Computed values

the gas-phase ion-pair formation e⁻ + Se(NMe2) → Se⁻ + NMe2⁺ + e⁻ was studied in ωB97M-V//ωB97X-D3(BJ) (remark: not checked against measurements; a ground state's spin is unsure; the ion is taken intact, though it has a lower isomer), where its thermochemical threshold at 0 K equals 9.29 eV.

Within ωB97M-V/C-PCM//B3LYP-D4 with no outer waters and a literature proton hydration energy, the acid–base equilibrium [Bi(OH)(H2O)5]²⁺ ⇌ H⁺ + [Bi(OH)2(H2O)4]⁺ in aqueous medium (remark: the same calculation in ωB97M-V/SMD missed its lab check) is found to have a pK_a at 25 °C of -5.5.